Computed values

Calculations on a Ga_N center in hexagonal GaN (charge -1, spin 1/2, about Cs symmetry, nucleus: Ga with 4 N at 1.92 to 1.96 Å, 4.99 Å from the atom with the most spin, mean of 2 alike) with PBEsol on HSE06 geometries (remark: the isotropic part lacks core polarization) yield a ⁶⁹Ga isotropic hyperfine coupling of 45.0 MHz and a ⁶⁹Ga anisotropic hyperfine parameter b (A∥ = a + 2b) of 3.05 MHz.